FeGa$_{2}$MnNi$_{4}$ [P4/mmm], ε_[001] = +1%, uniaxial by SevenNet-0 (machine-learned potential) -> strain-induced change in total energy 0.140 meV/atom, uniaxial stress (tension positive) 0.390 GPa
MoNi$_{2}$TaTi$_{2}$ [P4mm] by GGA-PBEsol -> frequency of the lowest Γ-point optical mode (negative values denote imaginary frequencies) 67.64 1/cm